According to RPBE at r2SCAN's lattice, an oxygen self-interstitial in quartz (silica) (P3221) (C1-symmetric defect with net charge -2) has a d_min(O–Si) at the defect (72-atom host supercell, 1 k-point) of 1.674 Å.